First-principles data

## CdI2-type VI2 (space group P-3m1)
PBEsol+DMFT results
maximum dynamically screened moment of a d shell in the paramagnetic state: 3.022 μB
max. instantaneous d moment: 3.115 μB

## Co$_4$AlIn$_2$Ge (space group Pmmm, #47), biaxial ε$_∥$ = +4.5%, (001) plane
PBEsol+DMFT results
maximum dynamically screened moment of a d shell in the paramagnetic state: 0.427 μB
max. instantaneous d moment: 1.425 μB
mass enhancement factor: 1.789

## Zr$_2$Ru (space group P$\bar{3}$m1, #164)
PBEsol+DMFT results
maximum dynamically screened moment of a d shell in the paramagnetic state: 0.059 μB
max. instantaneous d moment: 1.509 μB
mass enhancement factor: 1.025

## ZnTiIrGa (space group F$\bar{4}$3m, #216)
PBEsol+DMFT results
maximum dynamically screened moment of a d shell in the paramagnetic state: 0.030 μB
max. instantaneous d moment: 1.607 μB

## BeHgMnSe3 (space group Imm2), on the lattice of BeHgCdSe3
PBEsol+DMFT results
maximum dynamically screened moment of a d shell in the paramagnetic state: 4.821 μB
max. instantaneous d moment: 4.840 μB

## PrMnSi (space group P4/nmm, #129)
PBEsol+DMFT results
maximum dynamically screened moment of a d shell in the paramagnetic state: 1.808 μB
max. instantaneous d moment: 2.566 μB
mass enhancement factor: 3.202

## Sn$_2$WMoTe$_8$ (space group P3m1, #156)
PBEsol+DMFT results
maximum dynamically screened moment of a d shell in the paramagnetic state: 0.039 μB
max. instantaneous d moment: 1.803 μB
mass enhancement factor: 1.005

## RbNiSbF$_6$ (space group P3, #143)
PBEsol+DMFT results
maximum dynamically screened moment of a d shell in the paramagnetic state: 1.932 μB
max. instantaneous d moment: 1.949 μB

## Sc3FeO (space group Pm-3m)
PBEsol+DMFT results
maximum dynamically screened moment of a d shell in the paramagnetic state: 1.827 μB
max. instantaneous d moment: 2.386 μB
mass enhancement factor: 3.428

## Sc$_2$RhSn (space group P4/mmm, #123)
PBEsol+DMFT results
maximum dynamically screened moment of a d shell in the paramagnetic state: 0.049 μB
max. instantaneous d moment: 1.190 μB
mass enhancement factor: 1.034

## FeO$_2$ (space group P4$_2$nm, #102), uniaxial ε_[100] = +1.6%, ε$_⊥$ = 0
PBEsol+DMFT results
maximum dynamically screened moment of a d shell in the paramagnetic state: 2.094 μB
max. instantaneous d moment: 2.506 μB

## CaScNi$_2$As$_2$ (space group P$\bar{3}$m1, #164), in the CaYNi$_2$As$_2$ lattice
PBEsol+DMFT results
maximum dynamically screened moment of a d shell in the paramagnetic state: 0.079 μB
max. instantaneous d moment: 0.950 μB
mass enhancement factor: 1.287

## Rh$_3$PtAl$_4$ (space group Pmmm, #47)
PBEsol+DMFT results
maximum dynamically screened moment of a d shell in the paramagnetic state: 0.044 μB
max. instantaneous d moment: 1.115 μB
mass enhancement factor: 1.055

## TaRhIrAl (space group Pmmm, #47)
PBEsol+DMFT results
maximum dynamically screened moment of a d shell in the paramagnetic state: 0.062 μB
max. instantaneous d moment: 1.222 μB
mass enhancement factor: 1.030

## Mn2PtGe (space group P4/mmm), -1.2% uniaxial strain along [100]
PBEsol+DMFT results
maximum dynamically screened moment of a d shell in the paramagnetic state: 3.486 μB
max. instantaneous d moment: 3.656 μB

## Hf$_2$NbCN (space group R3m, #160)
PBEsol+DMFT results
maximum dynamically screened moment of a d shell in the paramagnetic state: 0.095 μB
max. instantaneous d moment: 1.693 μB
mass enhancement factor: 1.057

## 1T-TiTe2 (space group P-3m1), +4.5% shear strain between [1-100] and [11-20]
PBEsol+DMFT results
maximum dynamically screened moment of a d shell in the paramagnetic state: 0.121 μB
max. instantaneous d moment: 1.545 μB
mass enhancement factor: 1.153

## Nb$_3$W$_5$ (space group Im$\bar{3}$m, #229)
PBEsol+DMFT results
maximum dynamically screened moment of a d shell in the paramagnetic state: 0.000 μB
max. instantaneous d moment: 1.700 μB
mass enhancement factor: 1.024

## Ni$_3$PtAl$_8$ (space group Pm$\bar{3}$m, #221)
PBEsol+DMFT results
maximum dynamically screened moment of a d shell in the paramagnetic state: 0.030 μB
max. instantaneous d moment: 0.932 μB
mass enhancement factor: 1.045

## KTiF$_2$BrCl (space group I4/mmm, #139)
PBEsol+DMFT results
maximum dynamically screened moment of a d shell in the paramagnetic state: 0.984 μB
max. instantaneous d moment: 1.268 μB

## Sr2ScRuO6 (space group Fm-3m)
PBEsol+DMFT results
remark: not the ground state
maximum dynamically screened moment of a d shell in the paramagnetic state: 2.305 μB
max. instantaneous d moment: 2.628 μB

## Ru$_2$Ga$_3$ (space group I4/mmm, #139)
PBEsol+DMFT results
maximum dynamically screened moment of a d shell in the paramagnetic state: 0.078 μB
max. instantaneous d moment: 1.438 μB
mass enhancement factor: 1.100

## 2H-CuAlO$_2$ (space group P6$_3$/mmc, #194), biaxial ε$_∥$ = +2%, (11$\bar{2}$0) plane
PBEsol+DMFT results
maximum dynamically screened moment of a d shell in the paramagnetic state: 0.002 μB
max. instantaneous d moment: 0.351 μB

## VAu$_5$ (space group Amm2, #38)
PBEsol+DMFT results
maximum dynamically screened moment of a d shell in the paramagnetic state: 2.813 μB
max. instantaneous d moment: 3.134 μB

## HfVPtS$_6$ (space group P3m1, #156)
PBEsol+DMFT results
maximum dynamically screened moment of a d shell in the paramagnetic state: 0.987 μB
max. instantaneous d moment: 1.945 μB
mass enhancement factor: 1.845

## beta-TiBr$_3$ (space group P6$_3$/mcm, #193), external pressure of 2 GPa
PBEsol+DMFT results
maximum dynamically screened moment of a d shell in the paramagnetic state: 0.419 μB
max. instantaneous d moment: 1.438 μB
mass enhancement factor: 1.430

## W$_4$MoC$_5$ (space group Amm2, #38)
PBEsol+DMFT results
maximum dynamically screened moment of a d shell in the paramagnetic state: 0.047 μB
max. instantaneous d moment: 1.700 μB
mass enhancement factor: 1.013

## Na$_2$LiRhH$_6$ (space group P$\bar{3}$m1, #164), biaxial ε$_∥$ = +0.8%, (0001) plane
PBEsol+DMFT results
maximum dynamically screened moment of a d shell in the paramagnetic state: 0.000 μB
max. instantaneous d moment: 1.039 μB

## SrNiAuAg (space group R3m, #160)
PBEsol+DMFT results
maximum dynamically screened moment of a d shell in the paramagnetic state: 0.190 μB
max. instantaneous d moment: 0.934 μB
mass enhancement factor: 1.488

## Ni$_4$In$_5$Sn$_3$ (space group P$\bar{4}$3m, #215)
PBEsol+DMFT results
maximum dynamically screened moment of a d shell in the paramagnetic state: 0.030 μB
max. instantaneous d moment: 0.948 μB
mass enhancement factor: 1.119

## FeIr$_5$ (space group Cmmm, #65), +2.4% axial strain in the [100] direction
PBEsol+DMFT results
maximum dynamically screened moment of a d shell in the paramagnetic state: 1.420 μB
max. instantaneous d moment: 2.268 μB
mass enhancement factor: 1.700

## Ni3Co4Ge2 (space group P-3m1)
PBEsol+DMFT results
maximum dynamically screened moment of a d shell in the paramagnetic state: 0.733 μB
max. instantaneous d moment: 1.536 μB
mass enhancement factor: 2.107